Computed values

At the r2SCAN meta-GGA level, Sn on Si's site next to a vacancy of Si in diamond cubic Si (Fd-3m) (charge -2) (remark: such values missed their lab check; one k-point can split like atoms by about 0.3 eV; the frozen core may make Si's shifts 10 to 20% too large) shows an average change in silicon 2p binding energy from its perfect-crystal value for 6 atoms 2.8 Å from the defect center (initial-state approximation) of -0.84 eV, an average change in silicon 2p binding energy from its perfect-crystal value for 4 atoms 4.1 Å from the defect center (initial-state approximation) of -0.65 eV and an average change in silicon 2p binding energy from its perfect-crystal value for 6 atoms 4.7 Å from the defect center (initial-state approximation) of -0.37 eV.